DFT results

[PBE] monoclinic SbPO4 (space group P21/m): theoretical minimum direct band gap = 3.830 eV
[PBE] orthorhombic Cd3SSeTe (space group Imm2), (010) slab, 11.1 Å thick layer: electron affinity χ = 4.4 eV
[PET-MAD-S 1.6 (machine-learned potential)] M'-YTaO4 (space group P2/c), (010) surface, 5.5 Å film: surface energy = 0.8 J m⁻²
[PBE] BaSrHf2O6 (space group P4/mmm) (remark: doubtful): direction-averaged hole mass m_h (harmonic mean) = 1.270 m₀